At the DFT (r2SCAN) level, an In atom (bonded to 6 O; 3.63 Å from the defect) at an O vacancy (charge 0; the missing O was bonded to 2 In and 1 Ga; nearest metals In at 1.5 Å, In at 1.8 Å, Ga at 2.2 Å, In at 3.6 Å and Ga at 3.7 Å) in amorphous indium gallium zinc oxide with an atomic ratio of In:Ga:Zn = 3:2:1 (remark: not checked against measurements; a learned potential made the glass; the structure isn't a minimum in HSE06; with the core hole its sign may differ) shows an In 1s BE shift (initial state only) vs. mean In BE of the defect-free film of -0.08 eV and a change in the atom's initial-state In 1s binding energy on introducing the defect of 0.01 eV.
At the DFT (r2SCAN) level, an In atom (bonded to 6 O; 3.15 Å from the defect) at interstitial H (charge -1; as H on metal; nearest metals Zn at 1.6 Å, In at 2.6 Å, Zn at 2.7 Å, Ga at 3.1 Å and Zn at 3.1 Å) in amorphous indium gallium zinc oxide with an atomic ratio of In:Ga:Zn = 5:1:6 (remark: not checked against measurements; a learned potential made the glass; usually not the lowest form at this charge; includes a lasting rearrangement of the glass; without the cell's charged background, about 0.2 eV higher per unit of positive charge; with the core hole its sign may differ) shows an In 1s BE shift (initial state only) vs. mean In BE of the defect-free film of 0.04 eV and a change in the atom's initial-state In 1s binding energy on introducing the defect of 0.04 eV.
At the DFT (r2SCAN) level, an In atom (bonded to 6 O; 3.48 Å from the defect) at interstitial H (charge +1; as a hydroxyl; nearest metals Ga at 2.4 Å, Ga at 2.5 Å, Ga at 3.2 Å, Ga at 3.2 Å and In at 3.5 Å) in amorphous indium gallium zinc oxide with an atomic ratio of In:Ga:Zn = 2:3:1 (remark: not checked against measurements; a learned potential made the glass; includes a lasting rearrangement of the glass; without the cell's charged background, about 0.2 eV higher per unit of positive charge; with the core hole its sign may differ) shows an In 1s BE shift (initial state only) vs. mean In BE of the defect-free film of -0.17 eV and a change in the atom's initial-state In 1s binding energy on introducing the defect of 0.08 eV.
At the DFT (r2SCAN) level, an In atom (neighbours O at 2.06, 2.13, 2.14 and 2.32 Å; H at 1.95 Å; nearest metal In at 3.33 Å; 1.95 Å from the defect) at interstitial H (charge -1; as H on metal; nearest metals In at 2.0 Å, In at 2.1 Å, In at 2.1 Å, In at 2.4 Å and In at 4.0 Å) in amorphous oxide of In and Ga in the atomic ratio 3:1 (remark: not checked against measurements; a learned potential made the glass; usually not the lowest form at this charge; without the cell's charged background, about 0.2 eV higher per unit of positive charge; with the core hole its sign may differ) shows an In 1s BE shift (initial state only) vs. mean In BE of the defect-free film of 0.40 eV and a change in the atom's initial-state In 1s binding energy on introducing the defect of 0.00 eV.
At the DFT (r2SCAN) level, an In atom (bonded to 6 O; 3.71 Å from the defect) at interstitial H (charge -1; as a hydroxyl; nearest metals In at 2.6 Å, In at 2.7 Å, In at 2.7 Å, In at 2.9 Å and In at 2.9 Å) in amorphous In2O3 (remark: not checked against measurements; a learned potential made the glass; metals trap two of the electrons, and in HSE06 such forms are almost never as stable as charge +1; includes a lasting rearrangement of the glass; without the cell's charged background, about 0.2 eV higher per unit of positive charge; with the core hole its sign may differ) shows an In 1s BE shift (initial state only) vs. mean In BE of the defect-free film of -0.41 eV and a change in the atom's initial-state In 1s binding energy on introducing the defect of 0.15 eV.
According to DFT (r2SCAN), an In atom (bonded to 6 O; 3.33 Å from the defect) at interstitial H (charge +1; as a hydroxyl; nearest metals In at 2.4 Å, Zn at 2.6 Å, In at 2.6 Å, In at 2.9 Å and Ga at 3.0 Å) in amorphous indium gallium zinc oxide with an atomic ratio of In:Ga:Zn = 3:1:1 (remark: not checked against measurements; a learned potential made the glass; without the cell's charged background, about 0.2 eV higher per unit of positive charge; with the core hole its sign may differ) has an In 1s BE shift (initial state only) vs. mean In BE of the defect-free film of -0.03 eV and a change in the atom's initial-state In 1s binding energy on introducing the defect of 0.03 eV.
At the DFT (r2SCAN) level, an In atom (neighbours O at 2.02, 2.13, 2.14, 2.16, 2.19 and 2.50 Å; nearest metal Ga at 3.13 Å) in amorphous oxide of In and Ga in the atomic ratio 1:2 (melt-quench model no. 7, without defects) (remark: not checked against measurements; a learned potential made the glass) shows an In 1s BE shift (initial state only) vs. mean In BE of the defect-free film of -0.42 eV.
According to DFT (r2SCAN), an In atom (neighbours O at 2.09, 2.15, 2.21, 2.24, 2.26 and 2.45 Å; nearest metal In at 3.15 Å; 2.52 Å from the defect) at an O vacancy (charge +2; the missing O was bonded to 3 In; nearest metals In at 2.3 Å, In at 2.5 Å, In at 3.2 Å, In at 3.6 Å and In at 3.7 Å) in amorphous oxide of In and Zn in the atomic ratio 5:1 (remark: not checked against measurements; a learned potential made the glass; includes a lasting rearrangement of the glass; without the cell's charged background, about 0.2 eV higher per unit of positive charge; with the core hole its sign may differ) has an In 1s BE shift (initial state only) vs. mean In BE of the defect-free film of 0.38 eV and a change in the atom's initial-state In 1s binding energy on introducing the defect of 0.53 eV.
At the DFT (r2SCAN) level, an In atom (bonded to 6 O; 2.41 Å from the defect) at an O vacancy (charge +2; the missing O was bonded to 3 In and 1 Zn; nearest metals In at 2.1 Å, In at 2.4 Å, In at 2.7 Å, Zn at 2.8 Å and Zn at 3.4 Å) in amorphous indium gallium zinc oxide with an atomic ratio of In:Ga:Zn = 2:1:3 (remark: not checked against measurements; a learned potential made the glass; includes a lasting rearrangement of the glass; without the cell's charged background, about 0.2 eV higher per unit of positive charge; with the core hole its sign may differ) shows an In 1s BE shift (initial state only) vs. mean In BE of the defect-free film of 0.41 eV and a change in the atom's initial-state In 1s binding energy on introducing the defect of 0.25 eV.
At the DFT (r2SCAN) level, an In atom (bonded to 6 O; 3.30 Å from the defect) at an O vacancy holding two H (charge +2; as one H on metal and a hydroxyl; the missing O was bonded to 3 In; nearest metals In at 1.9 Å, In at 2.3 Å, In at 2.7 Å, Zn at 3.3 Å and Zn at 3.4 Å) in amorphous oxide of In and Zn in the atomic ratio 1:1 (remark: not checked against measurements; a learned potential made the glass; includes a lasting rearrangement of the glass; without the cell's charged background, about 0.2 eV higher per unit of positive charge; with the core hole its sign may differ) shows an In 1s BE shift (initial state only) vs. mean In BE of the defect-free film of -0.07 eV and a change in the atom's initial-state In 1s binding energy on introducing the defect of 0.27 eV.
According to DFT (r2SCAN), an In atom (bonded to 5 O; 3.02 Å from the defect) at two interstitial H from a split H2 (charge 0; as one H on metal and a hydroxyl; the metals nearest to either H are In at 1.7 Å, Ga at 2.5 Å, In at 2.7 Å, In at 2.8 Å and In at 3.0 Å) in amorphous In-Ga oxide (In:Ga = 2:1) (remark: not checked against measurements; a learned potential made the glass; with the core hole its sign may differ) has an In 1s BE shift (initial state only) vs. mean In BE of the defect-free film of 0.20 eV and a change in the atom's initial-state In 1s binding energy on introducing the defect of 0.12 eV.
At the DFT (r2SCAN) level, an In atom (bonded to 6 O; to 5 O without the defect; 3.92 Å from the defect) at an O vacancy holding one H (charge -1; as H on metal; the missing O was bonded to 4 In; nearest metals In at 1.9 Å, In at 1.9 Å, In at 2.2 Å, In at 2.7 Å and In at 3.9 Å) in amorphous In-Ga-Zn oxide (In:Ga:Zn = 4:1:1) (remark: not checked against measurements; a learned potential made the glass; it may ionize in a larger cell; metals trap two of the electrons, and in HSE06 such forms are almost never as stable as charge +1; without the cell's charged background, about 0.2 eV higher per unit of positive charge; with the core hole its sign may differ) shows an In 1s BE shift (initial state only) vs. mean In BE of the defect-free film of -0.09 eV and a change in the atom's initial-state In 1s binding energy on introducing the defect of -0.19 eV.
According to DFT (r2SCAN), an In atom (bonded to 4 O; to 5 O without the defect; 1.85 Å from the defect) at an O vacancy with one H 2.6 Å away (charge -1; as H on metal; the missing O was bonded to 2 In and 1 Zn; the metals nearest to the vacant site are Zn at 1.7 Å, In at 1.7 Å, In at 1.9 Å, In at 3.2 Å and Zn at 3.7 Å) in amorphous oxide of In and Zn in the atomic ratio 1:2 (remark: not checked against measurements; a learned potential made the glass; metals trap two of the electrons, and in HSE06 such forms are almost never as stable as charge +1; without the cell's charged background, about 0.2 eV higher per unit of positive charge; with the core hole its sign may differ) has an In 1s BE shift (initial state only) vs. mean In BE of the defect-free film of 0.71 eV and a change in the atom's initial-state In 1s binding energy on introducing the defect of 0.68 eV.
According to DFT (r2SCAN), an In atom (bonded to 5 O; 3.81 Å from the defect) at an O vacancy (charge +2; the missing O was bonded to 3 Ga; nearest metals Ga at 2.2 Å, Ga at 2.2 Å, Ga at 2.8 Å, Ga at 2.9 Å and Ga at 3.5 Å) in amorphous oxide of In and Ga in the atomic ratio 1:1 (remark: not checked against measurements; a learned potential made the glass; without the cell's charged background, about 0.2 eV higher per unit of positive charge; with the core hole its sign may differ) has an In 1s BE shift (initial state only) vs. mean In BE of the defect-free film of 0.57 eV and a change in the atom's initial-state In 1s binding energy on introducing the defect of -0.08 eV.
At the DFT (r2SCAN) level, an In atom (with a share of the trapped electrons; neighbours O at 2.18, 2.20, 2.29, 2.33 and 2.41 Å; nearest metal In at 3.11 Å; 1.89 Å from the defect) at an O vacancy with one H 2.6 Å away (charge -1; as H on metal; the missing O was bonded to 2 In and 1 Zn; the metals nearest to the vacant site are In at 1.5 Å, In at 1.9 Å, Zn at 3.3 Å, Zn at 3.4 Å and Zn at 3.5 Å) in low-density a-InGaZnO4 (ρ = 5.53 g/cm³) (remark: not checked against measurements; a learned potential made the glass; the structure isn't a minimum in HSE06; metals trap two of the electrons, and in HSE06 such forms are almost never as stable as charge +1; without the cell's charged background, about 0.2 eV higher per unit of positive charge; with the core hole its sign may differ) shows an In 1s BE shift (initial state only) vs. mean In BE of the defect-free film of 0.66 eV and a change in the atom's initial-state In 1s binding energy on introducing the defect of 0.85 eV.
At the DFT (r2SCAN) level, an In atom (bonded to 5 O; 3.67 Å from the defect) at interstitial H (charge -1; as H on metal; nearest metals In at 1.8 Å, Ga at 2.3 Å, In at 2.9 Å, In at 2.9 Å and In at 3.7 Å) in amorphous indium gallium zinc oxide with an atomic ratio of In:Ga:Zn = 10:1:1 (remark: not checked against measurements; a learned potential made the glass; usually not the lowest form at this charge; without the cell's charged background, about 0.2 eV higher per unit of positive charge; with the core hole its sign may differ) shows an In 1s BE shift (initial state only) vs. mean In BE of the defect-free film of -0.14 eV and a change in the atom's initial-state In 1s binding energy on introducing the defect of -0.20 eV.